First-principles data

Task: estimate the DD-RSH-CAM result for Na$_2$K$_2$PoSe (space group P4/nmm).
Answer: theoretical bandgap energy 2.63 eV

Task: estimate the HSE06+D3 result for ScSb3Se4Te2 (space group Cm) (-3% uniaxial strain along [010], other dimensions held).
Answer: theoretical bandgap energy 0.86 eV

Task: estimate the DD-PBE0 result for SiN$_2$ (space group Pa$\bar{3}$) ((001)-plane biaxial strain: +1.2%).
Answer: theoretical bandgap energy 6.81 eV

Task: estimate the DFT-HSE06 result for Be$_5$Hg$_3$S$_7$Se (space group P3m1) ((10$\bar{1}$0)-plane biaxial strain: +2.4%).
Answer: theoretical bandgap energy 1.04 eV

Q: What does DFT-HSE06 give for AlCu$_5$Ru (space group R3m)?
A: The theoretical bandgap energy is 0.00 eV.

Q: What does PBEsol+SOC give for CdNiAu$_4$ (space group P4/mmm)?
A: The theoretical bandgap energy is 0.00 eV.

Task: estimate the HSEsol result for CuSrGe (space group P6$_3$/mmc).
Answer: theoretical bandgap energy 0.00 eV

Task: estimate the optPBE-vdW result for C$_2$H$_6$O$_6$ (space group P2$_1$/c) (remark: doubtful: it relaxed to a cell whose proportions differ from the given one's by over 8%).
Answer: theoretical bandgap energy 3.36 eV

Q: What does DFT-PBEsol give for lithium ozonide (space group Imm2) ([010]–[100] shear strain: +1.2%)?
A: The theoretical bandgap energy is 0.00 eV.

Q: What does HSE06+D3 give for C$_9$H$_8$ClNO$_3$ (space group P$\bar{1}$) (3 GPa)?
A: The theoretical bandgap energy is 3.98 eV.

Task: estimate the MS1 result for SnGe$_8$C$_7$ (space group P3m1).
Answer: theoretical bandgap energy 0.00 eV

Task: estimate the DFT-HSE06 result for TaMoRuCo$_{4}$Rh (space group #38) (-1.5% [100] uniaxial strain).
Answer: theoretical bandgap energy 0.00 eV

Q: What does HSE06+D3(BJ) give for HfWS$_2$Te$_2$ (space group P$\bar{3}$m1) ((0001)-plane biaxial strain: -0.5%)?
A: The theoretical bandgap energy is 0.00 eV.

Task: estimate the M06-HF result for InRbI$_4$O$_{12}$ (space group C2).
Answer: theoretical bandgap energy 11.11 eV

Q: What does r2SCAN+D3(BJ) give for C$_{15}$H$_{10}$O$_2$ (space group P$\bar{1}$) (remark: doubtful: the cell isn't fully relaxed)?
A: The theoretical bandgap energy is 1.90 eV.

Task: estimate the DFT-HSE06 result for ordered MnRu$_2$Si$_{0.5}$Ge$_{0.5}$ (space group P4/mmm).
Answer: theoretical bandgap energy 0.00 eV

Q: What does DFT-HSE06 give for GaAlS$_2$Te (space group Pmm2) ([100]–[001] shear strain: +1.5%)?
A: The theoretical bandgap energy is 3.20 eV.

Q: What does rVV10 give for C8H12Se4 (space group P-1)?
A: The theoretical bandgap energy is 1.00 eV.

Q: What does DFT-r2SCAN give for AlRh$_4$Ti$_5$ (space group P4/mmm) (constrained to the Ti$_5$Mo$_4$Al lattice)?
A: The theoretical bandgap energy is 0.00 eV.

Q: What does DFT-PBEsol give for CsSe$_3$ (space group P$\bar{1}$) (+1.6% [001] uniaxial strain)?
A: The theoretical bandgap energy is 0.73 eV.

Q: What does DFT (LDA) give for PtNiFe$_2$ (space group P4/mmm)?
A: The theoretical bandgap energy is 0.00 eV.

Q: What does DFT-r2SCAN give for ZrCo$_6$Si$_4$ (space group P$\bar{6}$m2)?
A: The theoretical bandgap energy is 0.00 eV.

Q: What does DFT-HSE06 give for PuIr2Si2 (space group P4/nmm) (remark: not the ground state)?
A: The theoretical bandgap energy is 0.00 eV.

Q: What does DFT-HSE06 give for ordered Ba$_{0.5}$Sr$_{0.5}$TlI$_3$ (space group R3) (uniaxial [0001] strain of +4.5%, laterally clamped)?
A: The theoretical bandgap energy is 4.28 eV.

Task: estimate the HSE06+D3(BJ) result for C8H5ClN4 (space group P-1).
Answer: theoretical bandgap energy 3.94 eV

Q: What does DFT-PBEsol give for SnSc$_2$N$_3$ (space group P$\bar{3}$m1)?
A: The theoretical bandgap energy is 0.00 eV.

Task: estimate the DFT-r2SCAN result for ZnMn$_8$Ta$_3$ (space group P3m1).
Answer: theoretical bandgap energy 0.00 eV

Task: estimate the DFT-PBEsol result for CdHg3S2Te2 (space group R3m) (+2% uniaxial strain along [1-100], other dimensions held).
Answer: theoretical bandgap energy 0.00 eV

Task: estimate the optB86b-vdW result for ZnPbSe$_2$ (space group I$\bar{4}$2d).
Answer: theoretical bandgap energy 0.75 eV

Q: What does r2SCAN+D3(BJ) give for niobium pentaiodide (space group P$\bar{1}$)?
A: The theoretical bandgap energy is 0.91 eV.
As measured, NbI5 (phase not stated) has a band gap of 1.0 eV.

Task: estimate the MS2 result for InTaO4 (space group P1).
Answer: theoretical bandgap energy 3.23 eV

Q: What does HISS give for Mo$_2$Co$_2$Nb$_3$ (space group R$\bar{3}$m)?
A: The theoretical bandgap energy is 0.00 eV.